Simulation summary

NbGe2Sb (R3m), on the lattice of VGe2Sb | GGA-PBE | electronic density of states near the Fermi level (within about 0.2 eV) 0.567 states/eV per atom | Fermi-surface average of v_F 3.547 10⁵ m/s
L12 PtNi3 (Pm-3m), at 6 GPa | GGA-PBEsol | electronic density of states near the Fermi level (within about 0.2 eV) 1.599 states/eV per atom | spin polarization near the Fermi level -66.34 % | highest spin magnetic moment among all atomic sites 0.700 μ_B
WGa4 (Immm) | GGA-PBE | electronic density of states near the Fermi level (within about 0.2 eV) 0.309 states/eV per atom
Pt3Se4Te2 (P-3m1) | SCAN (remark: doubtful) | electronic density of states near the Fermi level (within about 0.2 eV) 0.230 states/eV per atom
CaAl2Si2 (P-3m1), on the lattice of SrAl2Si2 | GGA-PBE | electronic density of states near the Fermi level (within about 0.2 eV) 0.110 states/eV per atom
Zr2MoRu3Si3 (Amm2), uniaxial strain ∥ [100]: -1% | GGA-PBEsol | electronic density of states near the Fermi level (within about 0.2 eV) 0.587 states/eV per atom | strain energy per atom 0.674 meV/atom | σ (uniaxial, tension positive) -1.476 GPa
Ti2W2Cu (Cm), uniaxial strain ∥ [010]: +1% | LDA | electronic density of states near the Fermi level (within about 0.2 eV) 1.017 states/eV per atom
WS2 (P42/mnm) | r²SCAN | electronic density of states near the Fermi level (within about 0.2 eV) 0.562 states/eV per atom